Task: estimate the r²SCAN result for Li5ScO4 (lithium scandium oxide) (P2/m, no. 10).
Answer: cell volume per atom 8.7 Å^3/atom

Task: estimate the r²SCAN+rVV10 result for Tl2CuRhCl6 (thallium copper rhodium chloride) (I4/m, no. 87).
Answer: formation energy -1.00 eV atom⁻¹

Task: estimate the r²SCAN result for chalcopyrite CaGeN2.
Answer: density 4.45 g/cm³ and cohesive energy E_c 4.68 eV atom⁻¹

Task: estimate the r²SCAN+rVV10 result for SnSiO4 (Cmcm).
Answer: cell volume per atom 11.6 Å^3/atom

Q: What does r²SCAN give for HoOsSi (holmium osmium silicide) (Pnma, no. 62)?
A: The density is 12.04 g/cm³, the ΔE vs. competing phases is 15 meV atom⁻¹ and the DOS(E_F) is 0.83 per eV per atom.

Q: What does r²SCAN+rVV10 give for the (01-12) surface plane of CaUO4 (calcium uranium oxide) (R-3m, no. 166)?
A: The ionization potential (IP) is 6.85 eV.

Q: What does r²SCAN give for HfO2: polar orthorhombic HfO2 with 1 C and 1 Zr added, and 1 Hf and 2 O removed, in charge state +2, structure 63090c?
A: The ΔE vs. initial structure is -0.44 eV.

Q: What does VASP (PBE, half hole) give for the H3CO-Si-CH2-Si(O)-NH2 dimer structure at ε = +2%?
A: The shift of the oxygen 1s core level is 0.01 eV, the shift of the nitrogen 1s core level is 0.06 eV, the Si 2p chemical shift for the left atom is 1.16 eV and the Si 2p core-level shift of the right atom is 1.19 eV.

Task: estimate the r²SCAN result for the (110) Zn4P6N12S surface (I-43m, no. 217) (remark: may be polar).
Answer: surface formation energy 2.20 J m⁻²

Task: estimate the r²SCAN result for Na2BaV4N8 (sodium barium vanadium nitride) (I4/mmm, no. 139).
Answer: density 4.10 g/cm³, ΔE vs. competing phases 13 meV atom⁻¹ and cohesive energy E_c 5.08 eV atom⁻¹

Task: estimate the r²SCAN result for the (10-11) surface of BaCu2 (P6/mmm).
Answer: surface formation energy 0.58 J m⁻²

Task: estimate the DFT code (PBEsol) result for the Si(001) surface with 2 added N and 2 added H (configuration 008688).
Answer: ΔE vs. initial structure -2.57 eV

Q: What does r²SCAN give for CsRh2Ge2 (cesium rhodium germanide) (I4/mmm, no. 139)?
A: The calculated band gap is 0.00 eV.

Task: estimate the r²SCAN result for LiCa3SbO6 (R-3c, no. 167).
Answer: formation energy -2.66 eV atom⁻¹

Task: estimate the r²SCAN result for ScCu2GeSi (P4/nmm).
Answer: net magnetic moment μ 0.00 μB/atom

Task: estimate the PBE hop and exchange barriers with kinetic Monte Carlo result for Rh/Rh(100) (T = 490 K, F = 0.03 ML/s).
Answer: fraction exchanged into the seed 0.0 %